Calculated properties

At the ωB97M-V//PBE0-D3(BJ) level, the gas-phase reaction InMe(OMe)2 → InMe(OMe) + OMe (remark: not checked against measurements) shows a bond dissociation enthalpy at 298 K of 298.9 kJ mol⁻¹, a Gibbs free energy of reaction at 298 K and 1 bar of 249 kJ mol⁻¹, a Gibbs free energy of reaction at 500 K and 1 bar of 214 kJ mol⁻¹ and a Gibbs free energy of reaction at 700 K and 1 bar of 179 kJ mol⁻¹. At the ωB97M-V//PBE0-D3(BJ) level, the gas-phase reaction La(C5Me5)3 → La(C5Me5)2 + C5Me5 (remark: not checked against measurements; the functionals disagree widely) shows a bond dissociation enthalpy at 298 K of 316.0 kJ mol⁻¹, a Gibbs free energy of reaction at 298 K and 1 bar of 233 kJ mol⁻¹, a Gibbs free energy of reaction at 500 K and 1 bar of 178 kJ mol⁻¹ and a Gibbs free energy of reaction at 700 K and 1 bar of 123 kJ mol⁻¹. At the PBE0-D3(BJ) level, the gas-phase reaction BCl2(dmae) → BCl2 + dmae (dmae: 2-dimethylaminoethoxo) (remark: not checked against measurements) shows a bond dissociation enthalpy at 298 K of 588.2 kJ mol⁻¹ and a ΔS_rxn at 298 K and 1 bar of 221 J/(mol K). According to CCSD(T)//PBE0-D3(BJ), the gas-phase reaction SiMe3I → SiMe3 + I has a bond dissociation enthalpy at 298 K of 339.7 kJ mol⁻¹.